Calculated properties

Q: What does r2SCAN+SOC give for C22H20Mn2N4O12P2 (P-1)?
A: The magnetocrystalline anisotropy constant is 0.017 MJ/m³ and the magnetocrystalline energy is 0.035 meV per magnetic atom.